Simulation summary

Y2Se2Te (space group Immm) was studied in PET-OMAD-S+D3(BJ) (machine-learned potential), where its volume equals 29.0 Å³/atom.
Within DFT (LDA), Al3PAsSb (space group No. 156) is found to have a volume of 23.5 Å³/atom.